Computed values

Na5LiC6 (Imm2) | PBEsol | effective mass of electrons 0.83 m_0
CaHfO2F2 (R3m) | PBE (remark: doubtful) | effective mass of electrons 1.58 m_0
Al6AsP5 (P31m) | RPBE | effective mass of electrons 0.33 m_0
ScZr2TaO8 (I-4) | PBEsol (remark: doubtful) | effective mass of electrons 1.11 m_0
Sc4InN5 (Immm) | PBEsol | effective mass of electrons 0.29 m_0
HfZrCl8 (P2) | LDA | effective mass of electrons 3.24 m_0
beta-ZrNCl, 2D sheet, 2-layer | rev-vdW-DF2 | effective mass of electrons 0.58 m_0
Mg5ZnCdSe7 (Imm2) | PBEsol (remark: doubtful: the gap is so narrow that the bands may be inverted) | effective mass of electrons 0.36 m_0
MgCd5Te5Se (Cm) | PBE | effective mass of electrons 0.08 m_0
MgCdCo4O8 (F-43m) | PBEsol+U | effective mass of electrons 0.86 m_0
AgAlTe2 (Fdd2) | PBE | effective mass of electrons 0.10 m_0
InGaSSe (R3m) | r2SCAN+rVV10 | effective mass of electrons 0.14 m_0
CuGaPCl (R3m) | RPBE | effective mass of electrons 0.18 m_0
BaAgCuO2 (C2/c) | AM05 | effective mass of electrons 1.14 m_0
HfZrBr8 (P2) | SCAN (remark: doubtful) | effective mass of electrons 5.47 m_0
BiSbTe3 (R3m), sheet, 1 layer | PBE+D3 | effective mass of electrons 0.10 m_0
3R-WS2 (R3m), sheet, 4 layers | vdW-DF | effective mass of electrons 0.34 m_0
Hf4SeS7 (P3m1) | LDA | effective mass of electrons 0.48 m_0
Y2In2AlGa3O12 (R3) | PBEsol | effective mass of electrons 0.30 m_0
KAgCu6O4 (R-3m) | PW91 | effective mass of electrons 4.07 m_0
GaLu3O6 (R3) | PBEsol | effective mass of electrons 0.37 m_0
WMoS2Se2 (Cm), sheet, 2 layers | TPSS (remark: doubtful) | effective mass of electrons 0.83 m_0
BaSrHfTiO6 (F-43m) | PBEsol | effective mass of electrons 0.60 m_0
Cd2SbPS6 (Cm), 2D sheet, 1L | PBE+D3(BJ) | effective mass of electrons 0.22 m_0
BiSbSeTe2 (P21/m) | r2SCAN+D3(BJ) | effective mass of electrons 0.10 m_0
Cs2RbSn3Br9 (P-3m1) | revPBE | effective mass of electrons 0.14 m_0
As4S3Se3 (Cm) | PBE+D3(BJ) (remark: doubtful) | effective mass of electrons 0.27 m_0
Ga3Sc2AlP3N3 (Cm) | PBEsol (remark: doubtful) | effective mass of electrons 0.45 m_0
Sr2HfSnO6 (I4/m) | PBEsol | effective mass of electrons 0.38 m_0
Sc3Y2AlN6 (C2) | PBEsol (remark: doubtful) | effective mass of electrons 0.30 m_0
GeSnSi2O8 (Immm) | r2SCAN | effective mass of electrons 0.31 m_0
CdPTe3 (R-3) | rev-vdW-DF2 | effective mass of electrons 0.15 m_0